Computed values

compound & space group & functional & excess enthalpy over a mechanical mixture of P2/c GaTaO₄ and P2/c GaNbO₄ [meV atom⁻¹] \\
\hline
Ga2 Nb1 O8 Ta1 & P2, #3 & MACE-MPA-0 (machine-learned potential) & -1.025 \\